Calculated properties

Calculations on Ga on Hf's site next to N on O's site in HfZrO4 (Pc) (an ordered alloy, in its lowest form at each charge) with DD-r2SCAN (remark: not checked against measurements) yield a charge-state +2 relaxation volume, Fermi level pinned to the valence band edge of 2.6 Å3, a charge-state +2 relaxation volume, Fermi level pinned to the conduction band edge of 6.9 Å3, a biaxial strain coefficient of the formation energy ((001) plane, tensile strain positive) in charge state +2, Fermi energy at the valence-band maximum of -12 meV/% and a slope of defect formation energy vs. tensile strain, uniaxial stress along [100], charge +2, Fermi level at the valence band edge of -63 meV/%.
With DFT-HSE06, we obtain for the (Mg_Ga + Fe_Ga) complex in β-Ga₂O₃ (minimum-energy configuration at every charge state) (remark: not checked against measurements) a charge-state +1 relaxation volume, Fermi level pinned to the valence band edge of -1.0 Å3 and a charge-state +1 relaxation volume, Fermi level pinned to the conduction band edge of 6.5 Å3.
Calculations on a vacancy of Te next to a vacancy of Te in ZnTe (F-43m) (in its lowest form at each charge) with DD-r2SCAN (remark: the pair may not be bound; not checked against measurements) yield a charge-state +4 relaxation volume, Fermi level pinned to the valence band edge of 69.3 Å3, a charge-state +4 relaxation volume, Fermi level pinned to the conduction band edge of 136.9 Å3, a (dE_f/dε_∥)_min over orientations, (001) biaxial strain, tension positive, q = +4, E_F = E_VBM of -203 meV/%, an upper bound over defect orientations of the formation energy change per unit tensile biaxial strain in the (001) plane, charge +4, Fermi level at VBM of -196 meV/%, a strain derivative of the defect formation energy for uniaxial stress along [110] (tensile strain positive), charge state +4, E_F at the VBM, minimum over defect orientations of -104 meV/% and a strain coefficient of the formation energy (tension positive) for uniaxial loading along [110] with free lateral relaxation, most positive over orientations, charge +4, Fermi level at E_V of -90 meV/%.
Calculations on the (V_O + Zn_Al) complex in corundum (Al₂O₃) (minimum-energy configuration at every charge state) with DFT-HSE06 (remark: not checked against measurements) yield an Ω_rel at q = 0 of 3.4 Å3.
Calculations on Al on Si's site next to S on O's site in α-quartz SiO2 (P3221) (in its lowest form at each charge) with DD-r2SCAN (remark: not checked against measurements) yield a charge-state +1 relaxation volume, Fermi level pinned to the valence band edge of 0.4 Å3, a charge-state +1 relaxation volume, Fermi level pinned to the conduction band edge of 21.0 Å3, a biaxial strain coefficient of the formation energy ((001) plane, tensile strain positive) in charge state +1, Fermi energy at the valence-band maximum of 41 meV/%, a strain derivative of the defect formation energy for uniaxial stress along [100] (tensile strain positive), charge state +1, E_F at the VBM, minimum over defect orientations of -75 meV/% and a strain coefficient of the formation energy (tension positive) for uniaxial loading along [100] with free lateral relaxation, most positive over orientations, charge +1, Fermi level at E_V of 73 meV/%.
Calculations on the (Si_Zr + Ga_Zr) complex in monoclinic ZrO₂ (P2₁/c, monoclinic) (minimum-energy configuration at every charge state) with DD-r2SCAN (remark: not checked against measurements) yield a charge-state -1 relaxation volume, Fermi level pinned to the valence band edge of -0.8 Å3, a charge-state -1 relaxation volume, Fermi level pinned to the conduction band edge of -1.1 Å3, a biaxial strain coefficient of the formation energy ((001) plane, tensile strain positive) in charge state -1, Fermi energy at the valence-band maximum of 273 meV/% and a slope of defect formation energy vs. tensile strain, uniaxial stress along [100], charge -1, Fermi level at the valence band edge of 38 meV/%.
Calculations on the (Se_As + Cu_Ga) complex in zincblende GaAs (F-43m, cubic) (minimum-energy configuration at every charge state) with DD-r2SCAN yield a charge-state -1 relaxation volume, Fermi level pinned to the valence band edge of -3.3 Å3, a charge-state -1 relaxation volume, Fermi level pinned to the conduction band edge of -21.6 Å3, a biaxial strain coefficient of the formation energy ((001) plane, tensile strain positive) in charge state -1, Fermi energy at the valence-band maximum of 18 meV/%, a strain derivative of the defect formation energy for uniaxial stress along [110] (tensile strain positive), charge state -1, E_F at the VBM, minimum over defect orientations of 6 meV/% and a strain coefficient of the formation energy (tension positive) for uniaxial loading along [110] with free lateral relaxation, most positive over orientations, charge -1, Fermi level at E_V of 11 meV/%.
Calculations on the (Oᵢ + Al_Si) complex in 4H-SiC (minimum-energy configuration at every charge state) with DFT-r2SCAN (remark: not checked against measurements) yield a charge-state -1 relaxation volume, Fermi level pinned to the valence band edge of 13.8 Å3, a charge-state -1 relaxation volume, Fermi level pinned to the conduction band edge of 13.5 Å3, a biaxial strain coefficient of the formation energy ((001) plane, tensile strain positive) in charge state -1, Fermi energy at the valence-band maximum of -438 meV/%, a strain derivative of the defect formation energy for uniaxial stress along [100] (tensile strain positive), charge state -1, E_F at the VBM, minimum over defect orientations of -246 meV/% and a strain coefficient of the formation energy (tension positive) for uniaxial loading along [100] with free lateral relaxation, most positive over orientations, charge -1, Fermi level at E_V of -35 meV/%.